Calculated properties

Nb2TaCN2(010) (Imm2), t_film = 4.4 Å
functional: DFT (PBEsol)
density of states N(E) averaged over approximately E_F ± 0.2 eV: 0.385 states/eV per atom

Rb2SbCl6(111) (Fm-3m), t_film = 5.8 Å
functional: r2SCAN+rVV10
density of states N(E) averaged over approximately E_F ± 0.2 eV: 0.371 states/eV per atom

CoNiSi4 (C2/m), (100) surface, 12.3 Å film
functional: DFT (PBEsol)
density of states N(E) averaged over approximately E_F ± 0.2 eV: 0.254 states/eV per atom

hcp elemental cadmium(0001) (P63/mmc), t_film = 15.9 Å
functional: DFT (PBEsol)
density of states N(E) averaged over approximately E_F ± 0.2 eV: 0.223 states/eV per atom

indium(II) telluride(001) (Fm-3m), t_film = 15.7 Å
functional: DFT (PBE)
density of states N(E) averaged over approximately E_F ± 0.2 eV: 0.475 states/eV per atom

PdPtGe2(010) (Pmc21), t_film = 18.8 Å
functional: WC
density of states N(E) averaged over approximately E_F ± 0.2 eV: 0.447 states/eV per atom

B2CTe (R3m), sheet, 3 layers
functional: rVV10
density of states N(E) averaged over approximately E_F ± 0.2 eV: 0.240 states/eV per atom

titanium monosilicide(100) (Cmmm), t_film = 14.5 Å
functional: DFT (PBE)
density of states N(E) averaged over approximately E_F ± 0.2 eV: 0.658 states/eV per atom

PtCoGe2 (Pmn21)
functional: revPBE
remark: doubtful
density of states N(E) averaged over approximately E_F ± 0.2 eV: 0.254 states/eV per atom

CoPdO2 delafossite
functional: DFT (PBE)
remark: doubtful
density of states N(E) averaged over approximately E_F ± 0.2 eV: 0.205 states/eV per atom
average v_F: 4.142 10⁵ m/s

ordered W0.5Mo0.5 (Imma)
functional: DFT (PBE)
density of states N(E) averaged over approximately E_F ± 0.2 eV: 0.514 states/eV per atom
average v_F: 7.568 10⁵ m/s

TiCu (P-6m2), (11-20) surface, 8.1 Å film
functional: DFT (PBE)
density of states N(E) averaged over approximately E_F ± 0.2 eV: 1.228 states/eV per atom

cubic scandium dodecaboride(001), t_film = 11.1 Å
functional: optB88-vdW
density of states N(E) averaged over approximately E_F ± 0.2 eV: 0.160 states/eV per atom

TeSe(110) (P4/mmm), t_film = 11.6 Å
functional: MS2
density of states N(E) averaged over approximately E_F ± 0.2 eV: 0.502 states/eV per atom

SnZrTe4 (P2/m), 2D slab, thickness 1 layer
functional: LDA (VWN)
density of states N(E) averaged over approximately E_F ± 0.2 eV: 0.368 states/eV per atom

Ba2AlAs (Amm2), (010) surface, 10.2 Å film
functional: DFT (PBE)
density of states N(E) averaged over approximately E_F ± 0.2 eV: 0.901 states/eV per atom

B2 AuMg(110), t_film = 4.6 Å
functional: DFT (PBEsol)
density of states N(E) averaged over approximately E_F ± 0.2 eV: 0.468 states/eV per atom

AuLa(010) (Cmcm), t_film = 5.7 Å
functional: revPBE
density of states N(E) averaged over approximately E_F ± 0.2 eV: 1.153 states/eV per atom

PdPtGeSi (Pmc21)
functional: DFT (PBE)
density of states N(E) averaged over approximately E_F ± 0.2 eV: 0.282 states/eV per atom

ZrTi2CN2(110) (I4mm), t_film = 6.6 Å
functional: r2SCAN meta-GGA
density of states N(E) averaged over approximately E_F ± 0.2 eV: 0.285 states/eV per atom

NiFeB2(010) (Pmc21), t_film = 11.7 Å
functional: DFT-LDA
remark: doubtful
density of states N(E) averaged over approximately E_F ± 0.2 eV: 0.655 states/eV per atom

Sn4Ni3(001) (C2/m), t_film = 5.1 Å
functional: DFT-LDA
density of states N(E) averaged over approximately E_F ± 0.2 eV: 0.757 states/eV per atom

SnNiAg2 (Pmn21)
functional: vdW-DF-C09
density of states N(E) averaged over approximately E_F ± 0.2 eV: 0.454 states/eV per atom

Al2CuNi(110) (P4/mmm), t_film = 4.1 Å
functional: revPBE
density of states N(E) averaged over approximately E_F ± 0.2 eV: 0.370 states/eV per atom